{"formula": "NbSiC2", "sg": "P3m1", "xc": "GGA-PBEsol", "unit-cell edge length a [angstrom]": 3.194, "c-axis length [angstrom]": 5.505}
{"formula": "rocksalt HfC", "sg": "Fm3̄m", "case": "point defect Zr_Hf, on 1 of 16 sublattice sites", "xc": "GGA-PBE", "unit-cell edge length a [angstrom]": 4.651, "mean dopant–neighbour distance over the 6 closest atoms [angstrom]": 2.338, "relative change in mean atomic volume [%]": 0.255}
{"formula": "cubic BaSnO₃", "case": "vanadium-for-tin substitution, V doping level: 14.3%", "xc": "GGA-PBEsol", "unit-cell edge length a [angstrom]": 4.099, "mean dopant–neighbour distance over the 6 closest atoms [angstrom]": 1.961, "relative change in mean atomic volume [%]": -1.899}
{"formula": "Ga₃Sb₂P", "sg": "Imm2", "xc": "r²SCAN", "unit-cell edge length a [angstrom]": 4.175, "unit cell dimension b [angstrom]": 12.52, "c-axis length [angstrom]": 5.895, "ρ_calc [g cm⁻³]": 5.214, "mean distance to the closest neighbouring atom [angstrom]": 2.464, "min. internuclear distance [angstrom]": 2.365}